Relaxed structures from a DFT study of an O vacancy near the interface of SiO2 on GaN(1-100)

They can include metastable forms and reference structures, such as a clean host or a free molecule. Learned potentials proposed many of the starting structures, and made any amorphous part.

A periodic cell (Ga160H8N160O139Si70), relaxed in HSE06:
537
Lattice="12.7344 10.3688 0 -12.7344 10.3688 0 -0.7418 0.9081 25.2844" pbc="T T T"
N -1.84 4.702 0.42
N -1.839 15.067 0.425
Ga -1.828 2.727 0.598
N 4.576 4.835 0.64
Ga 1.393 8.044 0.608
N -1.882 9.888 0.648
N -11.273 10.039 0.609
N 1.463 10.034 0.607
Ga -1.829 13.094 0.599
N 4.574 15.202 0.636
Ga 1.394 18.416 0.607
Ga 1.405 2.796 0.698
N -5.022 4.609 0.7
N 1.397 4.748 0.679
Ga -1.802 7.934 0.657
Ga -4.998 8.015 0.702
Ga 7.739 8.017 0.705
N 10.851 9.887 0.659
Ga 1.405 13.162 0.693
N -5.018 14.981 0.71
N 1.397 15.114 0.675
Ga -1.799 18.301 0.657
Ga -8.184 8.053 0.805
Ga 4.551 8.053 0.807
N -8.114 10.009 0.834
N 4.621 10.009 0.833
Ga -8.14 13.247 0.811
Ga 4.593 13.245 0.809
N -5.038 9.984 0.911
N 7.697 9.986 0.913
Ga -5.002 13.065 0.945
Ga 7.731 13.065 0.946
Ga -0.215 0.239 1.505
Ga -3.397 5.362 1.545
Ga -0.252 5.424 1.475
Ga -0.215 10.606 1.5
Ga -0.249 15.792 1.475
N -0.224 2.189 1.58
Ga 2.969 5.48 1.601
N -3.392 7.311 1.629
N -0.185 7.377 1.591
N -0.223 12.556 1.578
Ga -3.393 15.731 1.552
Ga 2.968 15.848 1.599
N -3.389 17.68 1.631
N -0.181 17.746 1.592
Ga -6.565 5.424 1.655
Ga 6.172 5.426 1.66
N -6.577 7.367 1.69
N 2.92 7.421 1.676
N 6.159 7.369 1.691
Ga -3.387 10.579 1.724
Ga 2.986 10.649 1.696
Ga 9.346 10.581 1.729
Ga -9.748 10.65 1.698
N -3.33 12.524 1.728
N 9.404 12.526 1.727
N -9.752 12.601 1.691
N 2.982 12.6 1.689
N 2.919 17.791 1.675
Ga -6.588 10.635 1.841
Ga 6.146 10.635 1.842
N -6.62 12.574 1.838
N 6.113 12.574 1.838
Ga -0.224 2.824 3.42
N -3.386 4.776 3.419
N -0.229 4.788 3.353
N 2.973 4.811 3.44
Ga -0.202 8.007 3.427
N -0.206 9.972 3.378
Ga -0.223 13.192 3.418
N -3.384 15.144 3.423
N -0.227 15.155 3.352
N 2.972 15.18 3.438
Ga -0.2 18.377 3.428
N -0.205 20.342 3.381
Ga -3.363 2.823 3.522
Ga 2.968 2.855 3.509
Ga -9.792 8.025 3.504
Ga -6.577 7.999 3.526
Ga -3.384 7.971 3.467
Ga 2.942 8.025 3.505
Ga 6.159 8 3.528
Ga 9.353 7.971 3.47
N -3.382 9.93 3.527
N 9.352 9.93 3.531
N -9.768 9.983 3.505
N 2.966 9.982 3.503
Ga -3.361 13.191 3.523
Ga 2.968 13.223 3.507
N -6.58 15.171 3.5
N 6.153 15.171 3.495
N -6.586 9.949 3.614
N 6.149 9.949 3.615
Ga -6.584 13.221 3.611
Ga 6.149 13.221 3.611
Ga -1.789 5.421 4.347
Ga 1.353 5.43 4.343
Ga -1.786 15.789 4.348
Ga 1.354 15.798 4.343
N -1.774 2.182 4.411
N 1.357 2.207 4.382
Ga -4.966 5.423 4.39
Ga 4.548 5.443 4.406
N -8.195 7.389 4.428
N -4.972 7.367 4.421
N -1.777 7.371 4.389
N 1.356 7.381 4.415
N 4.54 7.389 4.427
N 7.764 7.368 4.423
Ga -11.38 10.619 4.376
Ga -1.771 10.592 4.383
Ga 1.353 10.619 4.374
Ga 10.964 10.593 4.385
N -4.957 12.557 4.448
N -1.772 12.55 4.412
N 1.357 12.575 4.382
N 7.775 12.557 4.449
Ga -4.964 15.792 4.394
Ga 4.548 15.812 4.403
N -1.775 17.739 4.391
N 1.357 17.75 4.416
Ga -8.194 10.617 4.462
Ga -4.964 10.597 4.455
Ga 4.54 10.617 4.462
Ga 7.77 10.597 4.457
N -8.196 12.572 4.461
N 4.537 12.572 4.461
Ga -1.794 2.832 6.236
Ga 1.363 2.837 6.22
N -4.975 4.787 6.231
N -1.797 4.789 6.2
N 1.366 4.793 6.195
N 4.559 4.798 6.243
Ga -1.779 8.01 6.233
N -11.365 9.976 6.218
N -1.783 9.965 6.225
N 1.369 9.976 6.215
N 10.953 9.965 6.227
Ga -1.791 13.2 6.237
Ga 1.364 13.206 6.22
N -4.971 15.157 6.234
N -1.793 15.157 6.199
N 1.366 15.162 6.194
N 4.559 15.167 6.24
Ga -1.776 18.38 6.234
Ga -8.188 8.019 6.269
Ga -4.977 8.012 6.258
Ga 1.372 8.019 6.251
Ga 4.546 8.019 6.269
Ga 7.759 8.012 6.26
N -8.188 9.97 6.279
N -4.975 9.964 6.278
N 4.546 9.97 6.277
N 7.76 9.964 6.28
Ga -8.18 13.212 6.275
Ga -4.965 13.203 6.27
Ga 4.553 13.212 6.276
Ga 7.766 13.202 6.272
Ga 1.372 18.389 6.253
Ga -3.38 5.424 7.148
Ga -0.215 5.429 7.148
Ga 2.952 5.433 7.144
N -9.783 12.566 7.146
N 2.951 12.567 7.149
Ga -3.373 15.793 7.149
Ga -0.214 15.798 7.148
Ga 2.952 15.803 7.14
N -0.216 2.194 7.152
N -6.586 7.381 7.169
N -3.37 7.376 7.154
N -0.199 7.382 7.202
N 2.953 7.386 7.202
N 6.149 7.381 7.168
Ga -9.786 10.611 7.168
Ga -6.583 10.609 7.166
Ga -3.371 10.608 7.158
Ga -0.204 10.607 7.159
Ga 2.948 10.611 7.165
Ga 6.15 10.608 7.165
Ga 9.365 10.607 7.159
N -6.568 12.567 7.162
N -3.376 12.564 7.182
N -0.213 12.563 7.156
N 6.162 12.567 7.165
N 9.357 12.564 7.182
Ga -6.57 15.799 7.154
Ga 6.164 15.798 7.151
N -3.366 17.745 7.156
N -0.197 17.75 7.205
N 2.953 17.756 7.205
Ga -0.204 20.976 7.161
Ga -0.226 2.842 8.974
N -3.388 4.788 8.988
N -0.218 4.798 8.991
N 2.955 4.793 8.977
Ga -6.592 8.02 9.008
Ga -3.367 8.022 8.983
Ga 6.142 8.016 9.008
N -9.777 9.974 8.997
N -6.59 9.97 8.989
N -3.382 9.978 8.99
N -0.202 9.967 8.991
N 2.957 9.969 8.992
N 6.145 9.967 8.987
N 9.357 9.977 8.992
Ga -9.772 13.206 8.967
Ga -6.563 13.216 8.987
Ga -3.388 13.208 9.019
Ga -0.219 13.207 8.981
Ga 2.962 13.206 8.971
Ga 6.164 13.212 8.993
Ga 9.342 13.207 9.019
N -6.565 15.168 8.993
N -3.372 15.158 8.989
N -0.215 15.166 8.991
N 2.956 15.167 8.973
N 6.167 15.166 8.991
Ga -3.36 18.39 8.985
N -0.202 20.337 8.995
Ga -0.178 8.018 9.055
Ga 2.957 8.023 9.058
Ga -0.178 18.389 9.058
Ga 2.957 18.398 9.061
N 1.365 2.177 9.846
N -1.799 2.206 9.939
Ga -4.969 5.411 9.932
Ga -1.811 5.42 9.934
Ga 4.552 5.44 9.893
Ga 1.378 5.455 9.922
N -4.97 7.366 9.862
N -1.784 7.374 9.942
N 7.769 7.366 9.856
Ga -11.353 10.583 9.944
Ga -8.183 10.597 9.916
Ga -4.997 10.631 9.876
Ga -1.787 10.615 9.905
Ga 1.382 10.577 9.941
Ga 4.55 10.588 9.913
Ga 7.738 10.628 9.873
Ga 10.95 10.615 9.911
N 1.372 12.546 9.861
N -8.16 12.555 9.855
N -1.797 12.575 9.937
N 4.566 12.552 9.868
N 7.741 12.584 9.949
Ga -4.957 15.782 9.92
Ga -1.8 15.787 9.949
Ga 1.373 15.83 9.91
Ga 4.558 15.815 9.878
N -8.184 7.399 9.987
N 4.55 7.389 9.979
N -4.991 12.587 9.952
N -1.779 17.743 9.952
N 1.401 7.399 10.075
N 1.402 17.777 10.085
Ga 1.364 2.878 11.611
Ga -4.966 8.047 11.645
Ga 7.78 8.045 11.639
Ga -8.16 13.224 11.645
Ga 1.381 13.241 11.636
N 1.347 4.834 11.728
N 4.574 4.804 11.694
N 4.528 9.941 11.73
N -8.205 9.981 11.745
N -5.017 9.994 11.678
N -1.786 9.963 11.72
N 7.724 9.988 11.672
N 10.956 9.968 11.729
Ga 4.554 13.216 11.666
N 1.366 15.205 11.716
N 4.56 15.175 11.678
Ga -1.796 2.861 11.773
N -4.957 4.781 11.79
N -1.853 4.807 11.78
Ga -1.784 8.018 11.76
N 1.393 9.918 11.762
N -11.342 9.954 11.778
Ga -5.014 13.218 11.812
Ga -1.786 13.222 11.773
Ga 7.71 13.207 11.81
N -4.922 15.157 11.773
N -1.819 15.17 11.8
Ga -1.77 18.386 11.772
Ga -8.16 8.042 11.852
Ga 4.563 7.997 11.85
Ga 1.424 7.988 12.011
Ga 1.415 18.399 12.021
N -9.779 12.627 12.488
N 2.952 12.592 12.517
N -0.159 2.176 12.625
N -6.485 7.343 12.611
N -3.416 7.433 12.643
N 6.258 7.35 12.601
Ga -3.406 10.591 12.589
Ga 9.326 10.592 12.588
N -3.392 12.525 12.637
N -0.158 12.514 12.605
N 9.338 12.525 12.637
Ga -6.561 15.771 12.611
N -3.407 17.802 12.645
Ga -0.242 5.397 12.702
Ga -0.196 10.541 12.688
Ga 6.129 10.54 12.663
Ga -6.599 10.568 12.68
Ga 2.963 10.609 12.72
Ga -9.773 10.664 12.746
N -6.641 12.538 12.747
N 6.091 12.506 12.72
Ga -0.208 15.743 12.747
Ga 2.985 15.783 12.654
Ga 6.143 15.752 12.652
Ga -0.201 20.937 12.708
Ga 2.977 5.255 12.835
Ga -3.407 5.451 12.801
Ga -3.382 15.819 12.807
N -0.251 7.339 12.883
N -0.238 17.699 12.904
N 3.1 7.301 13.118
N 3.104 17.744 13.106
H -3.356 12.799 13.618
H 9.358 12.801 13.619
Si -9.831 13.538 14.005
O 2.885 14.811 14.149
Si 0.038 2.86 14.231
O -0.298 4.417 14.231
Si 6.38 7.971 14.25
Si -3.513 8.188 14.25
O -6.637 9.546 14.192
O 6.09 9.538 14.191
O -3.563 9.781 14.184
O 9.167 9.785 14.184
H 2.899 10.278 14.204
H -9.845 10.358 14.236
Si 0.041 13.129 14.234
Si 2.896 13.228 14.158
O -0.178 14.708 14.242
O -6.589 14.847 14.169
O 5.987 14.773 14.175
Si -3.511 18.561 14.249
Si -6.358 7.976 14.255
O -0.227 9.614 14.264
Si 5.757 13.204 14.325
Si -6.955 13.308 14.327
O -0.218 19.986 14.27
Si -0.585 8.075 14.494
Si -0.581 18.45 14.509
O -3.337 5.052 14.58
O -3.248 15.42 14.585
O 1.564 2.649 14.753
O 1.509 12.666 14.775
O 4.274 12.721 14.816
O -8.503 13.095 14.788
O -7.518 7.087 14.945
O 5.227 7.077 14.943
Si 3.639 7.426 14.866
O -4.901 7.617 14.888
O 7.837 7.614 14.883
O -2.125 7.755 14.93
Si 3.638 17.851 14.883
O -2.125 18.137 14.935
O -1.089 12.301 15.035
O -0.96 1.929 15.083
O 6.67 12.524 15.436
O -6.19 12.537 15.492
O 0.178 7.364 15.719
O 3.629 8.844 15.682
O -9.052 8.914 15.683
O 0.166 17.748 15.748
O 2.91 6.3 15.789
O 2.86 16.811 15.835
Si -3.402 4.705 16.145
Si -3.374 15.08 16.15
O -2.378 3.513 16.512
O -4.833 14.487 16.462
O 7.881 14.505 16.535
Si -1.357 2.302 16.598
Si -1.377 12.658 16.579
O -2.344 13.917 16.592
Si -5.492 13.085 16.837
Si 7.246 13.073 16.836
O -4.519 11.853 17.132
O 8.212 11.851 17.184
O -0.014 2.767 17.344
O -3.118 5.845 17.251
Si 0.111 7.536 17.342
Si 3.884 9.096 17.282
Si -8.844 9.155 17.289
O 0.026 13.051 17.255
O -3.154 16.231 17.261
Si 2.801 6.326 17.432
O -1.989 11.394 17.369
O 10.758 11.395 17.362
Si 0.097 17.933 17.367
Si 2.789 16.771 17.463
O 0.413 9.107 17.568
O 0.398 19.504 17.59
O 2.799 10.237 17.657
O -9.951 10.281 17.654
O 1.256 6.513 17.86
O 3.628 7.625 17.926
O 1.247 16.934 17.917
O -9.105 7.696 17.959
O -7.457 9.626 18.003
O 5.274 9.56 17.995
O 3.423 5.019 18.136
O 6.25 13.331 18.064
O -6.394 13.385 18.125
O 3.415 15.451 18.145
O -1.229 7.233 18.166
Si -3.391 11.453 18.174
Si 9.37 11.461 18.193
O -1.253 17.625 18.169
Si 1.438 9.937 18.479
Si -11.3 9.964 18.491
Si -2.608 6.525 18.616
Si -2.624 16.907 18.622
O -3.721 10.038 18.795
O 9.053 10.054 18.839
Si 0.439 12.831 18.797
Si 0.429 2.487 18.867
O 0.805 11.286 19.048
O -3.768 7.526 19.114
O -11.953 11.302 19.064
O 1.668 13.772 19.086
O -3.785 17.904 19.128
O 1.678 3.4 19.162
O -3.307 12.613 19.301
O 9.474 12.642 19.294
Si 3.127 3.987 19.358
O -8.548 13.154 19.424
Si 3.087 14.41 19.35
Si 5.742 12.932 19.534
O 4.166 13.232 19.48
Si 5.622 9.832 19.584
Si -7.094 9.853 19.593
Si -6.961 12.929 19.555
O 1.84 8.954 19.671
O 1.857 19.355 19.681
Si -4.178 8.903 19.827
Si 8.56 8.913 19.847
O -6.638 11.383 19.821
O 6.018 11.377 19.802
O -0.765 13.28 19.753
O -0.74 2.923 19.869
O -2.307 5.603 19.937
O -2.305 15.985 19.939
O -5.794 8.966 20.03
O 6.944 8.99 20.038
Si -2.132 12.758 20.409
Si -2.138 2.402 20.455
O -8.417 9.612 20.517
O 4.307 9.554 20.509
O 6.457 13.749 20.744
O 3.145 4.683 20.803
Si 2.916 8.768 20.841
O -6.331 13.767 20.793
O 3.02 15.123 20.788
O 3.33 7.234 20.947
Si -9.799 8.808 20.851
O -1.853 11.277 20.949
O 10.839 11.283 20.991
O 3.384 17.656 20.975
O -4.582 5.353 21.155
O 5.492 5.81 21.237
O -3.313 9.098 21.199
O 9.417 9.082 21.229
O -4.563 15.691 21.167
O 5.445 16.108 21.214
Si -2.984 5.091 21.326
Si -2.963 15.447 21.326
O -2.678 3.507 21.491
Si 3.896 5.88 21.541
O -2.629 13.867 21.465
Si 6.697 15.132 21.544
Si 3.859 16.255 21.539
Si -6.031 15.15 21.566
O -0.68 8.995 21.779
Si -2.029 9.912 21.788
O -0.677 19.374 21.78
Si -2.037 20.274 21.812
O -10.674 9.195 22.14
O 2.055 9.169 22.134
O -2.397 5.769 22.71
O -2.389 16.12 22.719
Si 0.579 9.299 22.791
Si 0.582 19.683 22.791
O 3.5 5.777 23.118
O -12.428 10.896 23.125
O 0.311 10.882 23.124
O 3.474 16.144 23.118
O 6.72 15.041 23.167
O -6.017 15.054 23.188
O -2.219 10.426 23.302
O 10.52 10.403 23.333
O -4.527 11.04 23.837
O 8.212 11.045 23.839
O -7.31 11.072 23.899
O 5.427 11.071 23.899
O -10.11 11.267 23.86
O 2.628 11.26 23.856
O -4.465 6.609 23.959
O -4.457 16.982 23.964
Si -2.86 6.465 24.108
O -7.108 6.802 24.123
O 5.634 6.819 24.145
Si -2.852 16.826 24.113
O 0.555 8.439 24.153
O 0.56 18.82 24.151
Si -5.832 5.849 24.253
Si -2.993 11.401 24.29
Si 9.744 11.397 24.301
Si -11.641 11.667 24.273
Si 1.096 11.659 24.27
Si -5.827 16.231 24.268
O -2.639 2.589 24.376
O 0.789 2.86 24.379
Si 4.044 6.614 24.377
O -2.294 7.921 24.379
O -2.648 12.963 24.372
O 0.79 13.22 24.375
Si 4.037 16.979 24.371
O -2.279 18.279 24.384
O -9.253 8.089 24.526
O 3.477 8.09 24.527
H -5.708 8.725 24.472
H 7.041 8.734 24.474
Si -8.706 11.671 24.512
Si 4.03 11.668 24.511
Si -5.877 11.536 24.554
Si 6.859 11.537 24.555
O -8.658 13.263 24.556
O 4.075 13.26 24.554
O -5.787 13.106 24.67
O 6.946 13.108 24.67
H 0.687 5.989 24.997
H 0.687 16.356 24.994
